First-principles data

We ran HSE06 ΔSCF on r²SCAN+rVV10 geometries on an N atom (in C8H14HfNO; bonded to 2 C and Hf) of the adsorbed product of the step O-Hf(C5H5)(NMe2)2* + MeOH → O-Hf(C5H5)(NMe2)(OMe)* + HNMe2 (earlier: HfCp(NMe2)3 binds at O-H and loses NMe2 as HNMe2) on (101) face of alpha-cristobalite SiO2 carrying 4.9 hydroxyls per square nanometre as single silanols (coverage 0.61 per nm²) (remark: not checked against measurements; the product may have lower forms) and found that its N 1s CLS referenced to N bonded to 2 C and Hf in free CpHf(NMe2)3, average of 3 like atoms is 0.34 eV.

When N on O's site next to P on Si's site in ZrSiO4 [I41/amd] (charge -2, atom: N with 1 P at 1.57 Å and 2 Zr at 2.12 to 2.16 Å, part of the defect) is calculated with r²SCAN ΔSCF (remark: such values missed their lab check), the N 1s BE shift referenced to the nitrogen-on-oxygen defect with charge -1 is 0.23 eV, the initial-state term of ΔEB(N 1s) (reference: N on the O site, defect charge -1) is 0.19 eV and the final-state relaxation contribution to the N 1s BE shift (reference: N on the O sublattice at charge -1) is 0.04 eV.